DFT results

tetragonal BaSi₂P₂ in P4₂mc / HSE06 hybrid DFT / theoretical least direct gap 1.36 eV / theoretical band gap with spin-orbit coupling 1.34 eV